Q: What does PBE give for a neutral vacancy on the oxygen sublattice in monoclinic BaTa₃O₆ in Cm, #8 (30-atom host supercell)?
A: The D(E) averaged from about 0.4 eV below to about 0.4 eV above EF is 0.363 states/eV per atom.

Task: estimate the r²SCAN+rVV10 result for a neutral W vacancy in NbW2MoS8 in P-6m2 (36-atom cell).
Answer: D(E) averaged from about 0.4 eV below to about 0.4 eV above EF 0.220 states/eV per atom

Task: estimate the SCAN result for trigonal TaWC in P3m1, #156.
Answer: D(E) averaged from about 0.4 eV below to about 0.4 eV above EF 0.336 states/eV per atom

Q: What does r²SCAN give for a neutral palladium interstitial in monoclinic PdNiSi₂ in P2₁/m, #11 (32-atom host supercell)?
A: The D(E) averaged from about 0.4 eV below to about 0.4 eV above EF is 0.290 states/eV per atom.

Q: What does r²SCAN give for monoclinic TiVSi₄ in P2₁/m, #11?
A: The D(E) averaged from about 0.4 eV below to about 0.4 eV above EF is 0.439 states/eV per atom.

Task: estimate the PBE result for rock-salt ScN in Fm3̄m, #225.
Answer: D(E) averaged from about 0.4 eV below to about 0.4 eV above EF 0.035 states/eV per atom

Q: What does PBEsol give for a neutral bismuth-on-gold antisite in C15 Au₂Bi (24-atom host supercell) (remark: doubtful)?
A: The D(E) averaged from about 0.4 eV below to about 0.4 eV above EF is 0.364 states/eV per atom.

Q: What does revTPSS give for a neutral vacancy on the indium sublattice in trigonal InBPAs in P3m1, #156 (36-atom host supercell)?
A: The D(E) averaged from about 0.4 eV below to about 0.4 eV above EF is 0.144 states/eV per atom.

Task: estimate the PBE result for a phosphorus-on-carbon substitution in rhombohedral HfTiC in R3m, #160 (+0.5% equibiaxial strain parallel to (0001), P doping level 14.3%).
Answer: D(E) averaged from about 0.4 eV below to about 0.4 eV above EF 0.629 states/eV per atom

Q: What does PBE give for Nb substituting for Mo (site 3 of 3) in Ta3Mo3Al2C4 in P3m1 (16.7% Nb)?
A: The D(E) averaged from about 0.4 eV below to about 0.4 eV above EF is 0.399 states/eV per atom.

Q: What does PBE give for a molybdenum-on-chromium substitution in rhombohedral HfZr₂CrN₄ in R3m, #160 (1-in-4 replacement)?
A: The D(E) averaged from about 0.4 eV below to about 0.4 eV above EF is 0.321 states/eV per atom, the spin polarization ratio near the Fermi energy is -6.64 %, the net spin magnetization integrated over the cell is 7.426 μB and the maximum spin magnetic moment on a single atom is 2.292 μB.

Task: estimate the vdW-DF-C09 result for trigonal MnFe₅Se₆ in P3̄m1, #164.
Answer: D(E) averaged from about 0.4 eV below to about 0.4 eV above EF 1.072 states/eV per atom, spin polarization ratio near the Fermi energy 0.43 % and maximum spin magnetic moment on a single atom 2.717 μB